When a shorted BaTiO3-based FeCAP (P4mm phase, (001) orientation) with Ir(001) electrodes (17 cation planes thick, ending in TiO2, fcc Ir strained to fit the film, abrupt single-domain model) is calculated with PBEsol with a finer k-mesh on r2SCAN+rVV10 geometries (remark: the same calculation in HSE06 missed its lab check; carriers spilled into the film in r2SCAN+rVV10, so barriers and fields reflect a pinned band edge, not the interface), the electron barrier (interface that the polarization points away from) is 0.24 eV, the electron barrier (interface that the polarization points toward) is -0.25 eV, the hole barrier (interface that the polarization points away from) is 1.57 eV and the hole barrier (interface that the polarization points toward) is 2.05 eV.